amorphous InGaZnO4, In atom (bonded to 6 O; 3.64 Å from the defect) at an O vacancy (charge +2; the missing O was bonded to 2 In, 1 Ga and 1 Zn; nearest metals In at 2.3 Å, In at 2.3 Å, Zn at 2.5 Å, Ga at 2.9 Å and Ga at 3.2 Å)
functional: HSE06 on r2SCAN geometries
remark: such values missed their lab check, which had only other elements; a learned potential made the glass
quadrupole coupling C_Q of ¹¹⁵In: 85 MHz